Calculations on an extra Y atom in organosilicate glass (SiCOH) with one methyl group to each Si (charge 0, mean over cells' lowest sites) with r2SCAN (remark: this method missed its lab check; the glass is a bond-switching model) yield a shortest Y–X distance (X = any atom) of 2.09 Å.